First-principles data

formula, symmetry, functional, result
tetragonal La2MnO2Se2, "P-4m2, No. 115", r2SCAN meta-GGA, mean spins with what they induce (Mn) 5 μB
Fr2RbCmCl6, Fm-3m, r2SCAN+rVV10, "sizes of spin moments (with spin-orbit coupling, Cm) 6.48 μB; net spin moment (with spin-orbit coupling) 6.83 μB per formula unit"
trigonal MgZrPd2Ga2, "P-3m1, No. 164", r2SCAN meta-GGA, resistivity times mean free path along worst axis 11.4 ×10⁻¹⁶ Ω m²
monoclinic AlPSe3, "C2/m, No. 12", r2SCAN+rVV10 shifted to the HSE06 gap, refractive index at long wavelengths 2.55; electronic permittivity 6.52; refractive index at 589 nm 2.75; birefringence at long wavelengths 0.377; birefringence at 589 nm 0.510; onset of direct absorption at 1 per μm 1.66 eV
trigonal CsAgGeF6, "P312, No. 149", HSE06 hybrid DFT, theoretical band gap 5.08 eV
monoclinic RhAuBi6, "C2/m, No. 12", r2SCAN+rVV10, resistivity times mean free path along worst axis 28.1 ×10⁻¹⁶ Ω m²
Hf4NbAl3, P4/mmm, r2SCAN meta-GGA, "electrons per atom (filled shells, Hf 5d) 3.1; band centre from the Fermi level (filled shells, Hf 5d) -2.16 eV; electrons per atom (filled shells, Nb 4d) 4.5; band centre from the Fermi level (filled shells, Nb 4d) -1.55 eV; electrons per atom (filled shells, Al 3p) 2.3; band centre from the Fermi level (filled shells, Al 3p) -2.99 eV"
hexagonal BaGdSi4N7, "P6_3mc, No. 186", r2SCAN meta-GGA, "electrons per atom (filled shells, Ba 5p) 5.9; band centre from the valence band top (filled shells, Ba 5p) -11.51 eV; electrons per atom (filled shells, Gd 5d) 1.4; band centre from the valence band top (filled shells, Gd 5d) -3.11 eV; electrons per atom (filled shells, Gd 4f) 7.1; band centre from the valence band top (filled shells, Gd 4f) -2.76 eV"
hexagonal Zr5AgPb3, "P6_3/mcm, No. 193", r2SCAN meta-GGA, energy of formation -0.34 eV/atom
monoclinic Cs2NpO2S2, "C2/m, No. 12", r2SCAN+rVV10, mean Bader charge (Cs) 0.84 e; mean Bader charge (Np) 2.48 e; mean Bader charge (O) -0.99 e; mean Bader charge (S) -1.09 e
orthorhombic Pt3Ag7, "Amm2, No. 38", r2SCAN meta-GGA, reflectance (450 nm) 56 %; reflectance (550 nm) 60 %; reflectance (633 nm) 62 %; reflectance (650 nm) 62 %
monoclinic CaGa3Ge, "Cm, No. 8", r2SCAN meta-GGA, interband ε2 (0.5 eV) 20; interband ε2 (0.75 eV) 25; interband ε2 (1 eV) 28; interband ε2 (1.25 eV) 31; interband ε2 (1.5 eV) 31; interband ε2 (2 eV) 30
Na2PuTiSe4, P2/m, r2SCAN meta-GGA, energy of formation -1.56 eV/atom
Sr3Al2Sn2, Immm, r2SCAN meta-GGA, bulk modulus 39 GPa
monoclinic Gd5O4(SeO3)2Br3, "C2/m, No. 12", r2SCAN meta-GGA, mean electron mass 6.40 m_e
tetragonal Y2Co3NiP4, "P-4m2, No. 115", r2SCAN meta-GGA, volume 13.9 Å³/atom
monoclinic Mg4Pt2In3, "C2/m, No. 12", r2SCAN meta-GGA, energy of formation -0.52 eV/atom
ZrIrGe, Pnma, r2SCAN meta-GGA, elastic constant (C11) 299 GPa; elastic constant (C12) 132 GPa; elastic constant (C13) 132 GPa; elastic constant (C22) 306 GPa; elastic constant (C23) 161 GPa; elastic constant (C33) 353 GPa
tetragonal SrMgBi2, "P4/nmm, No. 129", r2SCAN+rVV10, resistivity times mean free path along worst axis 456 ×10⁻¹⁶ Ω m²
tetragonal ScSbSe, "P4/nmm, No. 129", r2SCAN meta-GGA, unscreened plasma energy of free electrons 5.06 eV; least unscreened plasma energy over polarisations 1.28 eV; lowest plasmon 17.34 eV; sunlight absorbed by an opaque piece 50 %; daylight through a 10 nm film 38 %; width of hyperbolic range 0.91 eV
monoclinic K6Si2O7, "P2_1/c, No. 14", r2SCAN meta-GGA, bulk over shear modulus 1.96; longitudinal sound speed 5.41 km/s; transverse sound speed 2.98 km/s; mean sound speed 3.33 km/s; Debye temperature 385 K; minimum lattice thermal conductivity 0.96 W/(m K)
Rb5NbS4F2, Amm2, r2SCAN+rVV10, volume 31.4 Å³/atom
monoclinic BaMgSnTe3, "P2_1/m, No. 11", r2SCAN+rVV10, "band centre from the valence band top (filled shells, Te 5s) -10.68 eV; electrons per atom (filled shells, Te 5p) 5.0; band centre from the valence band top (filled shells, Te 5p) -2.13 eV"
RaPb2Br6, P-31m, r2SCAN+rVV10, mean Bader basin volume (Ra) 34.0 Å³; mean Bader basin volume (Pb) 25.2 Å³; mean Bader basin volume (Br) 44.1 Å³